Computed values

Crystal  Symmetry  Functional  Remark  Energy relative to the composition-weighted average of Fe₃Co₅Ni₂ and Ru₃Co₅Ni₂ in their Cm forms [meV atom⁻¹]
FeRu2Co5Ni2  Cm  r2SCAN  doubtful: it includes the strain energy of another functional's geometry  16.39